## [Zn(C5H10NO2S)(H2O)3]⁺ dissolved in water, octahedral, singlet, ligand bound by 1 amine N, 1 carboxyl O and 1 thioether S; ligand, in any protonation state: L-methioninate
ωB97M-V/SMD//B3LYP-D4 with no outer waters results
Zn IAO atomic charge: 1.52 e
intrinsic atomic orbital charge on the L-methioninate ligand: -0.71 e
mean q_IAO per H₂O ligand: 0.06 e
net atomic charge of the most positive H from IAO population analysis: 0.433 e